Calculated properties

formula; case; functional; remark; net Nb gain per ALD cycle at a substrate temperature of 100 °C [atoms/nm²]; net Si gain per ALD cycle at a substrate temperature of 100 °C [atoms/nm²]
NbBr5/SiH3CH3 thermal ALD of NbSi2 (NbBr5 dosed first) on Si-terminated NbSi2(10-12); doses: 10 Pa for 2 s then 100 Pa for 10 s, with 5 s purges; a mean-field microkinetic model on RPBE//rev-vdW-DF2 (worse than guessing on published processes); "this model missed its lab check; some by-products' volatility is assumed; saturation is unsure, as dense layers rebuild the surface; no growth of NbSi2, with solid Nb6C5 favoured; that may be false, as this functional puts deposition too far uphill"; -0.040; -0.082